When Rb2C6O4Br2·2H2O (space group P21/c) is calculated with hybrid DFT (HSE06), the optical permittivity ε_opt is 2.93, the refractive index n is 1.71, the birefringence is 0.253, the below-gap reflectance is 0.069 and the electronic polarizability volume is 25.6 Å³ per formula unit.